{"compound": "amorphous InGaZnO4 quenched at 270 K/ps", "system": "O atom (bonded to 3 In and 1 Ga; 3.91 Å from the defect) at interstitial H (charge +1; as a hydroxyl; nearest metals In at 2.6 Å, In at 2.7 Å, In at 2.8 Å, Ga at 2.8 Å and Zn at 2.9 Å)", "method": "LAK on r²SCAN geometries", "remark": "such values missed their lab check; a learned potential made the glass; includes a lasting rearrangement of the glass", "¹⁷O quadrupole coupling C_Q (eQV_zz/h) [MHz]": -1.74}